Relaxed structures from a DFT study of MoO2I adsorbed on Mo(110) precovered with 10.7 O per nm²

They can include metastable forms and reference structures, such as a clean host or a free molecule. Learned potentials proposed many of the starting structures, and made any amorphous part.

A slab (IMo65O14), relaxed in rev-vdW-DF2 with the first 32 atoms held:
80
Lattice="10.9074 0 0 -3.6358 10.2836 0 0 0 25" pbc="T T F"
Mo 0 0 6
Mo 2.727 0 6
Mo 5.454 0 6
Mo 8.181 0 6
Mo -0.909 2.571 6
Mo 1.818 2.571 6
Mo 4.545 2.571 6
Mo 7.272 2.571 6
Mo -1.818 5.142 6
Mo 0.909 5.142 6
Mo 3.636 5.142 6
Mo 6.363 5.142 6
Mo -2.727 7.713 6
Mo 0 7.713 6
Mo 2.727 7.713 6
Mo 5.454 7.713 6
Mo 0.909 1.285 8.226
Mo 3.636 1.285 8.226
Mo 6.363 1.285 8.226
Mo 9.089 1.285 8.226
Mo 0 3.856 8.226
Mo 2.727 3.856 8.226
Mo 5.454 3.856 8.226
Mo 8.181 3.856 8.226
Mo -0.909 6.427 8.226
Mo 1.818 6.427 8.226
Mo 4.545 6.427 8.226
Mo 7.272 6.427 8.226
Mo -1.818 8.998 8.226
Mo 0.909 8.998 8.226
Mo 3.636 8.998 8.226
Mo 6.363 8.998 8.226
Mo 5.407 0.009 10.44
Mo 10.852 0.003 10.438
Mo 7.242 2.559 10.417
Mo 0.002 7.715 10.432
Mo 4.468 10.275 10.422
Mo 2.664 0.026 10.452
Mo 1.753 2.609 10.457
Mo 4.54 2.562 10.486
Mo 9.947 2.59 10.452
Mo -1.786 5.142 10.508
Mo 0.946 5.122 10.534
Mo 3.669 5.143 10.465
Mo 6.406 5.123 10.522
Mo -2.732 7.734 10.468
Mo 2.727 7.72 10.455
Mo 5.445 7.725 10.469
Mo 8.788 1.333 12.507
Mo 0.558 1.283 12.612
Mo 3.357 1.33 12.619
Mo 0.735 8.973 12.563
Mo 3.109 4.01 12.747
Mo 1.891 6.546 12.721
Mo -0.877 6.568 12.691
Mo 4.593 6.564 12.688
Mo 7.318 6.576 12.722
Mo -1.978 9.094 12.721
Mo 6.173 9.092 12.715
Mo 6.05 1.168 12.777
Mo 5.893 3.864 12.838
Mo 3.523 9.056 12.761
Mo 8.67 3.976 12.897
Mo 0.481 3.929 13.015
O 7.345 2.543 13.57
O -0.86 2.51 13.684
O 1.941 2.498 13.652
O 4.544 4.851 13.871
O 7.263 4.985 13.928
O -2.195 7.47 13.911
O 0.555 7.453 13.895
O 3.286 7.457 13.939
O 5.976 7.49 13.917
O -3.368 10.006 13.896
O -0.906 5.011 13.98
O 1.826 5 14.01
O -0.512 9.973 13.994
O 3.031 10.217 14.41
Mo 4.83 0.308 14.738
I 4.295 2.115 16.542
